First-principles data

Calculations on the band of the antisymmetric Si-O stretch of O bonded to two Si (one mode per cell) at the reacting site before the step O-SiMe3* + AlMe3 → O-AlMe2* + SiMe4 (earlier: SiMe3(NMe2) binds at O-H and loses NMe2 as HNMe2) on (101)-oriented alpha-cristobalite SiO2 with 4.9 Q3 Si-OH surface sites per nm² (computational cell 1.6 nm² in area) with r2SCAN+rVV10 yield a mean length of the stretching bonds of 1.626 Å and a Cartesian force constant between the bond's two atoms (along the bond) of 25.6 eV/Å².